Crystal	Symmetry	Case	Method	Formation energy E_f [eV]
Cu4Pd8Y	C2/m	neutral Pd vacancy (14-fold site), 26-atom cell, from the pure elements	r2SCAN	1.46
CsNa2Bi	Pmmn	neutral Na vacancy, 32-atom cell, from the pure elements	PBEsol	1.10